Computed values

formula; space group; theory; reflectance at 450 nm [%]; reflectance at 550 nm [%]; reflectance at 633 nm [%]; reflectance at 650 nm [%]
Y5Ir2Zn; I4/mcm; r2SCAN meta-GGA; 55; 56; 59; 59
La4Au2N; I4/mmm; r2SCAN meta-GGA; 45; 53; 55; 53
La3Rh4Sb4; Immm; r2SCAN meta-GGA; 48; 45; 50; 49
BaCuGe2SiSr; Fmmm; r2SCAN meta-GGA; 42; 43; 41; 41
Sr2MgPd3Ge4; P-4m2; r2SCAN meta-GGA; 39; 64; 66; 67
Rh4Zn3Ga; P4/mmm; r2SCAN meta-GGA; 50; 49; 47; 47
Sr3Pt3Ga8; Immm; r2SCAN meta-GGA; 52; 57; 59; 59
Ir2SnTe6; C2/m; r2SCAN+rVV10; 51; 48; 47; 47
Hf3Te4; P63/m; r2SCAN+rVV10; 30; 35; 29; 29
InTe (indium(II) telluride); Pm-3m; r2SCAN+rVV10; 57; 27; 46; 48
TaVB2; Amm2; r2SCAN meta-GGA; 44; 48; 55; 56
Ta3V3Rh2; R32; r2SCAN meta-GGA; 64; 71; 68; 68